With HSE06, we obtain for AuAgSe4 in P2/c (remark: doubtful: it includes the strain energy of another functional's geometry) a ΔH$_{f}$ of -0.08 eV/atom.

With PET-OMAD-S (machine-learned potential), we obtain for B8 BaO (P63/mmc before relaxation) a cell volume per atom of 20.1 Å³/atom.